Calculated properties

TASK on r2SCAN geometries predicts that S-doped GaP (F-43m, 3.9×10²⁰ cm⁻³, 1.56% of P sites substituted) (non-SOC calculation, ordered array of neutral impurities, host at its undoped r2SCAN lattice constants) (remark: not checked against measurements) has a number of free electrons per dopant atom of 1. LAK on r2SCAN geometries gives a Ga atom (bonded to 5 O; 3.32 Å from the defect) at an O vacancy with one H 2.5 Å away (charge -1; as H on metal; the missing O was bonded to 3 Ga; the metals nearest to the vacant site are Ga at 1.1 Å, Ga at 1.6 Å, Ga at 2.5 Å, Ga at 3.1 Å and Ga at 3.4 Å) in non-crystalline Ga2O3 (remark: such values missed their lab check; a learned potential made the glass; metals trap two of the electrons) a ⁷¹Ga QCC (C_Q) of -15.1 MHz. r²SCAN gives an O atom (bonded to 3 Ga at 1.89 to 1.94 Å) (the lower in coupling of 2 such) in amorphous Ga-Zn mixed oxide with a molar Ga-to-Zn ratio of 5:1 (undefected host, quenched structure no. 6) (remark: such values missed their lab check; a learned potential made the glass) a NQCC C_Q for ¹⁷O of 4.50 MHz and an EFG asymmetry parameter η of 0.45. rev-vdW-DF2//r2SCAN+rVV10 gives the reaction Cl* + H* → HCl(g) (recombinative desorption) at facing atoms of two dimer rows (Ge-Cl and Ge-H) on otherwise clean Ge(001)-2×1 (2.56 nm² cell) (remark: not checked against measurements) an energy of reaction to the separated products of 1.33 eV, an E_rxn, adsorbed final state, no desorption of 1.00 eV and a desorption energy of the gaseous product of 0.33 eV. r2SCAN + T-matrix and Boltzmann transport gives Mo on Zn's site in wurtzite ZnO [P63mc] (charge +2, 2 unpaired electrons, no free-carrier scattering, 1e20 defects/cm³) (remark: this method missed its lab check on dopants that give free carriers; leaves out scattering by the defect's spin or reorientation; rough, as an atom is too loosely held to be harmonic; its structure depends on the supercell's size) a mean phonon-defect scattering rate τ⁻¹ at 1.5 THz from the mass perturbation VM alone of 0.26 ns⁻¹, a mean phonon-defect scattering rate τ⁻¹ at 2 THz from the mass perturbation VM alone of 1.2 ns⁻¹, a mean phonon-defect scattering rate τ⁻¹ at 3 THz from the mass perturbation VM alone of 11 ns⁻¹ and a mean phonon-defect scattering rate τ⁻¹ at 4 THz from the mass perturbation VM alone of 9.2 ns⁻¹. DD-PBE0 on HSE06 geometries gives the carbon–lithium complex (C(Si)–Li(i)) in low quartz (SiO2) (charge 0, spin 1/2, about C1 symmetry, nucleus: Si with 4 O at 1.60 to 1.66 Å, 2.69 Å from the atom with the most spin) (remark: the isotropic part lacks core polarization) a ²⁹Si isotropic hyperfine coupling constant of -12.6 MHz and an axial spin-dipolar term b of the ²⁹Si A-tensor (A∥ = a_iso + 2b) of -1.64 MHz. HSE gives yttrium on the zirconium site in monoclinic ZrO2 [P21/c] (charge +1, spin 1, about C1 symmetry, nucleus: O with 2 Zr at 2.17 to 2.20 Å and 1 Y at 2.37 Å, with the most spin) (remark: a lower, rearranged state exists) a ¹⁷O principal hyperfine coupling constant (smallest in magnitude) of 39.2 MHz, a ¹⁷O HFC principal value Aii (second largest in magnitude) of 40.0 MHz, a principal component of A(¹⁷O) with the largest absolute value of -144 MHz and a core-polarisation term of the isotropic ¹⁷O HFCC of 52.0 MHz. r²SCAN predicts that an ordered alloy with Mg on 1 of 8 In sites in InP [F-43m] (neutral In7MgP8 cell of symmetry F-43m, in shear on (111) along [11-2], other stresses relaxed) has a ΔV/V0 at shear strain γ = 21% of -1.6 %, a ΔV/V0 at shear strain γ = 24.5% of -2.2 %, a ΔV/V0 at shear strain γ = 28% of -2.9 %, a ΔV/V0 at shear strain γ = 31.5% of -3.7 %, a ΔV/V0 at shear strain γ = 35% of -4.6 % and a ΔV/V0 at shear strain γ = 36.8% of -5.2 %. HSE06 on r2SCAN geometries predicts that a Zn atom (with a share of the trapped electrons; neighbours O at 1.95, 1.98 and 2.05 Å; nearest metal In at 2.64 Å; 1.61 Å from the defect) at an O vacancy (charge 0; the missing O was bonded to 3 In and 1 Zn; nearest metals Zn at 1.6 Å, In at 2.0 Å, In at 2.0 Å, In at 2.9 Å and In at 3.1 Å) in amorphous In-Zn mixed oxide with a molar In-to-Zn ratio of 1:1 (remark: such values missed their lab check; a learned potential made the glass) has a nuclear quadrupole coupling constant C_Q of ⁶⁷Zn of 11.3 MHz and an EFG asymmetry parameter η of 0.58. r²SCAN gives a Ga atom (bonded to 4 O; 3.29 Å from the defect) at an O vacancy (charge +2; the missing O was bonded to 1 Ga and 2 Zn; nearest metals Zn at 2.0 Å, Ga at 2.4 Å, Zn at 2.7 Å, Zn at 2.8 Å and Ga at 3.3 Å) in amorphous In-Ga-Zn oxide (In:Ga:Zn = 2:1:3) (remark: such values missed their lab check; a learned potential made the glass; includes a lasting rearrangement of the glass) a ⁷¹Ga QCC (C_Q) of 9.3 MHz and an EFG asymmetry parameter η of 0.83. r2SCAN-D4/SMD//B3LYP-D4 gives the aqueous cleavage of the Si-Ge bond of SiH2(GeH3)-GeH3 (a cluster model of SiGe) by HF (1 further explicit water, etchant at 1 mol/L, associative path) (remark: this method missed its lab check; the change with temperature is unreliable; ωB97M-V's barriers for Ge and SiGe are far above those from measured etch rates) a log10 k (Eyring, per bond, k in s⁻¹, 80 °C, 1 M etchant) of -7.9. r2SCAN ΔSCF on r2SCAN+rVV10 geometries predicts that a C atom (bonded to 2 H and 2 C; one of 2 alike) of intact adsorbed BuNH2 on pristine cobalt (0001) substrate (surface coverage 1.19 nm⁻²) (remark: not checked against measurements) has an initial-state part of the C 1s shift (relative to C bonded to 2 H and 2 C in gaseous BuNH2, a mean over 2 such atoms, after adding the adsorbate-free surface's work function) of 1.36 eV. harmonic transition-state theory on optB88-vdW//rev-vdW-DF2 predicts that HCOOH(ads) → COOH(ads) + H(ads) on Ru(10-15) at a C2H5 precoverage of 5.9 nm⁻² (A = 1.35 nm²) (remark: the same calculation in rev-vdW-DF2 missed its lab check on clean surfaces' barriers; the layer has a lower arrangement that the search missed; the search may have missed a lower arrangement of the layer; any barrier to entering the layer is left out) has a log₁₀ of the reaction probability per gas-surface collision at 300 °C, without blocking by the layer of -6.7. HSE06-D3(BJ)//r2SCAN+rVV10 predicts that the reaction O-H* + Ni(iPr-amd)2 → O-Ni(iPr-amd)* + HiPr-amd (first ligand exchange; iPr-amd = N,N'-diisopropylacetamidinato) on hydroxylated m-HfO2(-111) (2.3 terminal OH nm⁻², 2.3 bridging OH nm⁻²) (surface supercell of 1.31 nm²) (remark: not checked against measurements; crowded by its periodic images) has an adsorption energy prior to reaction, negative for binding of -2.14 eV. ωB97M-V/SMD//B3LYP-D4 gives the aqueous cleavage of the Si-C bond of Si(OH)3-CH2SiH3 (a cluster model of SiC or SiCO) by HF2⁻ (3 further explicit waters, etchant at 1 mol/L, associative path) (remark: this method missed its lab check) an electronic energy ΔE of the prereaction complex referenced to the free reactants of -60.6 kJ/mol. r²SCAN predicts that an O atom (bonded to 3 In and 1 Zn; 3.68 Å from the defect) at interstitial H (charge +1; as a hydroxyl; nearest metals In at 2.8 Å, Zn at 2.8 Å, In at 2.9 Å, Ga at 3.4 Å and In at 3.7 Å) in amorphous In-Ga-Zn oxide (In:Ga:Zn = 10:1:1) (remark: not checked against measurements; a learned potential made the glass; includes a lasting rearrangement of the glass; without the cell's charged background, about 0.2 eV higher per unit of positive charge; with the core hole its sign may differ) has an initial-state O 1s core-level shift (CLS) from the mean O binding energy in the defect-free film of 0.63 eV and a defect-induced initial-state shift in the O 1s binding energy of the same atom of -0.15 eV. rev-vdW-DF2//r2SCAN+rVV10 gives the reaction H2O(g) → O(surface) + H2(g) on O-covered Ta(110) at a coverage of 26.1 O atoms/nm², starting from the clean surface (cell area 0.92 nm²) (remark: r2SCAN+rVV10 missed its lab check; a rebuilt layer, which a real surface needn't reach) an integral reaction energy at this coverage, averaged from zero coverage of -1.97 eV. r2SCAN with half a core hole predicts that an O atom (neighbours Ga at 1.85 Å (which has 4 O), Ga at 1.86 Å (4 O), Ga at 1.96 Å (5 O); 3.0 Å from the defect) at an O vacancy (charge +2; the missing O was bonded to 3 Ga; nearest metals Ga at 2.2 Å, Ga at 2.6 Å, Ga at 2.6 Å, Ga at 3.1 Å and Ga at 3.2 Å) in amorphous In-Ga mixed oxide with a molar In-to-Ga ratio of 1:2 (remark: such values missed their lab check; a learned potential made the glass; includes a lasting rearrangement of the glass) has a chemical shift of the O K absorption edge onset vs. the same atom with the defect absent of -0.22 eV and a defect-induced shift of the same atom's O K-edge absorption centroid of 0.00 eV. GGA-PBEsol predicts that an ordered alloy with C substituting for 1 of 8 Al atoms in AlN [P63mc] (wz-Al7CN8, charge-neutral ordered cell, SG Cm) has an average lattice parameter a referred to the host unit cell of 3.107 Å, a ⟨b⟩ of the host's cell of 3.059 Å, an average lattice constant ⟨c⟩ in terms of the host cell of 4.884 Å, a mean lattice angle β of the host cell of 87.92 degrees and a mean lattice angle γ of the host cell of 119.49 degrees. ωB97X-D3(BJ) predicts that the reactant complex of the gas-phase protolysis Ti(OH)Cl3 + H2O → Ti(OH)2Cl2 + HCl (singlet) has a length of the Ti–Cl bond that is cleaved in the reaction of 2.25 Å, a Ti-Cl Mayer bond order (bond broken by the reaction) of 0.99, a length of the H–O bond that is cleaved in the reaction of 0.97 Å, a H-O Mayer bond order (bond broken by the reaction) of 0.95, a r_Ti–O (bond formed during the reaction) of 2.29 Å and a Mayer bond order (MBO) of the Ti–O bond created during the reaction of 0.35. r2SCAN ΔSCF on r2SCAN+rVV10 geometries gives an N atom (bonded to 2 C and Si) of intact adsorbed SiH3(NEt2) on O-covered Ir(111) (0.25 ML, fcc sites, 2×2) (surface coverage 0.98 nm⁻²) (remark: not checked against measurements; at best metastable, as a reacted form is lower) a core-level N 1s binding-energy shift (relative to N bonded to 2 C and Si in gaseous SiH3(NEt2), after adding the adsorbate-free surface's work function) of -0.08 eV, an initial-state part of the N 1s shift (relative to N bonded to 2 C and Si in gaseous SiH3(NEt2), after adding the adsorbate-free surface's work function) of 2.33 eV and a final-state (screening) part of the N 1s shift (relative to N bonded to 2 C and Si in gaseous SiH3(NEt2), after adding the adsorbate-free surface's work function) of -2.41 eV. r2SCAN+rVV10//rev-vdW-DF2 predicts that the reaction Hf(CH3O)(MeCp)* → Hf(CH3O)* + (MeCp)* on Si-terminated HfSi(210) (axes b < c < a) (remark: the same calculation in rev-vdW-DF2 missed its lab check; DFT didn't follow the whole path) has a barrier height from the adsorbed reactant to the transition state of 2.31 eV. LC-ωPBE-D3(BJ)/SMD//B3LYP-D4 gives the aqueous cleavage of the Si-N bond of Si(NHSiH3)2(OH)-NHSiH3 (a cluster model of silicon nitride) by water (helped by acetic acid) (3 further explicit waters, etchant at 1 mol/L, associative path) (remark: this method missed its lab check) a ΔG(separated reactants → reactant complex) at 25 °C of 18.3 kJ/mol, a Gibbs free energy difference ΔG at 25 °C of transition state 1 (Si-O formation accompanied by H transfer) with respect to the sum of the isolated reactants of 60.2 kJ/mol, a ΔG(separated reactants → intermediate adduct) at 25 °C of 27.3 kJ/mol and a G_rel of the product complex (25 °C, reference: infinitely separated reactants) of -9.5 kJ/mol. PBE0-D3(BJ) on r2SCAN+rVV10 geometries predicts that the reaction Si-H + H2S → Si-SH + H2 of one molecule with one Si-H bond in hydrogenated amorphous silicon carbide (SiC:H) with 42% H (modelled as Si40C44H60) (at one 1.49 Å bond picked for a low transition state, with the attacked Si bonded to 1 H and 3 C, and the leaving H to 1 Si) (remark: not checked against measurements; the glass is a bond-switching model) has an energy of the molecular precursor state relative to the gas-phase molecule plus the empty glass of -0.13 eV. rev-vdW-DF2 predicts that an ordered monolayer of C6H6O (R-OH → RO* + ½ H2, R = phenyl) on bare NiAl(110) (3.46 molecules per nm², 2 per cell) (remark: this kind of calculation missed its lab check; such tilts were far too large) has an average tail tilt angle from the surface normal of 19 degrees. HISS predicts that a carbon dangling bond with three silicon back bonds near the interface between SiO2 and the polar surfaces of 4H-SiC (0.8 Å into the 4H-SiC from interface 2, the C face, (000-1), of 4H-SiC against SiO2, total charge +1, reaction: among the atoms of C-H + H on an anion, a step that breaks O-H and forms C-H) (remark: one path at one site in one model; a more direct path may be much lower; the reactants have a lower arrangement; the same calculation in HSE06 missed its lab check) has a ΔE‡ (forward) of 1.65 eV. r2SCAN + Landauer transport predicts that Cu substituted on the Al site at the Al3Sc (L1₂) Σ11 (113)[1-10] symmetric tilt boundary (0.9 solutes per nm² of boundary) (remark: this method missed its lab check on pure metals' clean boundaries; the solute hardly binds there; the solute's site lies off the boundary plane; may not be converged) has a solute contribution to the specific grain boundary resistance of 0.050 fΩ m², a specific resistance (resistance × area) of 1.79 fΩ m², an electron reflection coefficient R (mean) of 50.6 % and an area-normalised Landauer conductance, G/A of 0.2830 ×10¹⁵ S/m². BEEF-vdW on rescaled rev-vdW-DF2 geometries predicts that Si/Ti-terminated TiSi(210) with one Si atom 5.0 Å below the surface replaced by H (axes b < c < a, H sits at the side of the vacancy, whose formation is included) (remark: the same calculation in rev-vdW-DF2 missed its lab check on pure metals) has a substitutional formation energy of H on the Si site relative to ½ H2(g) and bulk Si of 2.00 eV. r2SCAN-D4/SMD//B3LYP-D4 predicts that the aqueous oxidation of the Si-As bond of SiH2(OH)-AsH2 (a cluster model of arsenic-doped silicon) by peracetic acid with HF (3 further explicit waters, etchant at 1 mol/L, its parts already together, multistep oxidation) (remark: this method missed its lab check) has a ΔG(separated reactants → reactant complex) at 25 °C of 12.5 kJ/mol, a Gibbs free energy difference ΔG at 25 °C of transition state 1 (Si-O formation accompanied by H transfer) with respect to the sum of the isolated reactants of 57.0 kJ/mol, a ΔG(separated reactants → intermediate adduct) at 25 °C of 54.6 kJ/mol, a Gibbs energy of the second transition state relative to the separated reactants, As-O forms, Si-As breaks, O-O breaks and 2 H transfers, 25 °C of 43.8 kJ/mol and a G_rel of the product complex (25 °C, reference: infinitely separated reactants) of -371.2 kJ/mol. RPBE//rev-vdW-DF2 predicts that SiF4 adsorbed on Si-terminated Mo3Si(110) precovered with 14.8 F per nm² (1.35 nm² cell) (remark: the same calculation in rev-vdW-DF2 missed its lab check on clean surfaces; the surface itself rearranges; the layer rearranges into a lower form than its reference; may include a further rebuilding of the surface) has a chemisorption or physisorption energy (negative if bound) of 0.09 eV and an adsorption energy penalty vs. the clean surface (positive = weaker binding) of -0.01 eV. r2SCAN+rVV10//rev-vdW-DF2 predicts that the reaction TiCpCl3(g) + 7/4 Si2H6(g) → TiSi2(s) + 3/2 SiCl2(g) + 5/2 C2H2(g) + 21/4 H2(g) (remark: this method missed its lab check, putting depositions too far uphill) has a reaction energy from total electronic energies of 8.58 eV, a reaction free energy at 200 °C with each gas at 1 bar of 4.04 eV, a reaction free energy at 300 °C with each gas at 1 bar of 3.20 eV and a reaction free energy at 400 °C with each gas at 1 bar of 2.36 eV. ωB97M-V/SMD//B3LYP-D4 gives Sn-O bond breaking by HF2⁻(aq) in SnO2 modeled as a SnF3-OSn(OH)3 cluster (extra explicit H2O: 3, etchant: 1 mol/L, path: alternative to lowest found, mechanism: metal binds incoming group first) (remark: this method missed its lab check; the metal has fewer neighbors than in many solids, so may react far more easily than its film; the metal may hold too few waters; ωB97M-V's barriers on metals are below measured ones; forms with a further bridge, which can be much lower, were left out) a Gibbs energy of activation at 25 °C taken as the largest increase from the reactants or any preceding minimum of 81.6 kJ/mol.